According to HSE06, Ca3LaCr2Ti2O12 (P1) has a calculated bandgap of 1.5 eV.